MgZn3STe3 (#160) by PBEsol -> lowest ω_opt(Γ) (< 0 if imaginary) 54.60 cm⁻¹
Na2ZnSiSe4 (#121) by N12 -> hole eff. mass (directional harmonic avg.) 0.963 m_0, Voigt–Reuss–Hill shear modulus 14.43 GPa, E_Hill 37.33 GPa, C11 38.45 GPa, C12 29.20 GPa